| Crystal | Space group | Case | Functional | Remark | Result |
|---|---|---|---|---|---|
| BSb2Ti2Zr4 | Amm2 | - | DFT-PBEsol | - | volume 18.8 Å³/atom |
| Ag2ScY3 (101) surface | P4/mmm | thickness t = 10.2 Å | hybrid DFT (HSE06) | doubtful: it includes the strain energy of another functional's geometry | surface energy 1.12 J/m2 |
| AgAu3Ca4Pb8 | I-42m | - | hybrid DFT (HSE06) | doubtful: it includes the strain energy of another functional's geometry | energy of formation -0.38 eV/atom |
| CdKNaS4Sn (100) surface | I-4 | thickness t = 13.9 Å | r²SCAN+rVV10 | - | ionization energy 6.31 eV |
| Cu4Se3Si2Te3 | P1 | - | PET-OMAD-S (machine-learned potential) | - | bulk modulus 64 GPa |
| As3BiPd4 | Imm2 | - | hybrid DFT (HSE06) | doubtful: it includes the strain energy of another functional's geometry | energy of formation -0.43 eV/atom |
| CuNi2Ti (110) surface | P4/mmm | thickness t = 8.6 Å | DFT (r2SCAN) | - | surface energy 1.79 J/m2 |
| CdMgO4Zn2 | I-4 | neutral magnesium vacancy, 32 atoms/cell | hybrid DFT (HSE06) | - | computed widest gap near the Fermi level 1.587 eV; computed gap between filled and empty levels 1.587 eV; net spin moment of the cell 2 μB; largest spin moment on one atom 0.472 μB |
| HfPt8 (100) surface | I4/mmm | thickness t = 8.4 Å | hybrid DFT (HSE06) | - | work function 5.28 eV |
| CaN6Zr5 | - | slab cut parallel to the (010) plane, around 15 Å thick, {110} surface in the parent cubic setting, substitutional C on the outermost N sites | hybrid DFT (HSE06) | - | work function 3.83 eV |
| Ru2CoNi3 | P3m1 | (11-20) surface, 3.9 Å film | PBEsol+SOC | - | surface energy 2.87 J/m2 |
| AgCuSn | F-43m | - | DFT (r2SCAN) | - | computed band gap 0.00 eV |
| CrCuGeS4 | C2/m | - | r²SCAN+rVV10 | - | largest spin moment on one atom 2.729 μB |
| Br3CsIn (110) surface | Fm-3m | thickness t = 8.0 Å | hybrid DFT (HSE06) | - | computed band gap 2.69 eV |
| Zn3Zr | P63/mmc | neutral zinc-on-zirconium antisite, supercell size: 24 atoms, chemical potential limit: Zn-rich | optB88-vdW | doubtful: it includes the strain energy of another functional's geometry | defect formation energy 0.84 eV |
| BaMg2Zn2Ge2 | R-3m | - | r²SCAN+SOC | - | density of states within about 0.4 eV of the Fermi level 0.203 states/eV per atom |